First-principles data

formula & case & theory & remark & result \\
\hline
amorphous Al2O3 with 7.2 OH per nm² & reaction O-H* + MoF6 → O-MoF5* + HF at a full inhibitor layer of ethanol (bound by EtOH + OH* → C2H5O* + H2O; 5.4 per nm²), less one molecule per cell,, 1.11 nm² cell, gas at 10 Pa & transition-state theory on r²SCAN+rVV10 & not checked against measurements; one patch of a glass that a learned potential made; the slab has a lower form; with estimated vibrations & log10 of the prefactor of the reaction from the adsorbed state in s⁻¹ at 400 °C 13.8 \\
Si(100)-(2×1), with one NH2 and one H on each dimer, and every NH2 on the same side of the row & HfCl4 adsorbed on a full inhibitor layer of butanethiol (bound by BuSH + NH2* → C4H9S* + NH3; 3.4 per nm²), 1.18 nm² cell & r²SCAN+rVV10 & - & nearest-neighbour distance from the molecule's Hf to inhibitor S 2.80 angstrom; Δz of the precursor's Hf from the undisturbed layer's top heavy atom, positive above it -1.3 angstrom \\